According to r2SCAN+rVV10, H2 adsorbed on a full inhibitor layer of butanal (bound by butanal → C4H7O* + ½ H2; 5.6 per nm²) on bare TiN(100) slab (1.78 nm² cell) has a shortest distance from the molecule's H to the surface's Ti of 2.08 Å and a net Bader charge of the adsorbed molecule of 0.00 e.